Within PBEsol, Fr2Se2S [Cmc21] (remark: doubtful: the cell and its end members may not have kept one structure) is found to have an energy of mixing from Fr2Se3 and Fr2S3 in the Cmc21 structure of 28.31 meV/atom.